Computed values

A Cl atom (in CH3Cl2HfO; bonded to Hf; Cl-Hf 2.39 Å) of the adsorbed product of the step O-HfCl3* + MeOH → O-HfCl2(OMe)* + HCl (earlier: HfCl4 binds at O-H and loses Cl as HCl) on low-cristobalite SiO2 (101) facet terminated by single silanols at 4.9/nm² (coverage 0.61 per nm²) was studied in PBEsol ΔSCF on r2SCAN+rVV10 geometries (remark: its lab check passed, but had no case like this; the product may have lower forms), where its Cl 2p3/2 XPS binding energy referred to the vacuum level of the surface before adsorption and calibrated to a single measured peak equals 204.81 eV.